First-principles data

orthorhombic Ca4Bi6O13 [Amm2], at 15 gigapascals
functional: HSE06 hybrid DFT
lowest q = 0 optical phonon frequency ν_opt (minus sign if imaginary): 60.18 1/cm

K2GeH6 [Fm-3m], on the lattice of K2SiH6
functional: HSE06 hybrid DFT
lowest q = 0 optical phonon frequency ν_opt (minus sign if imaginary): 126.3 1/cm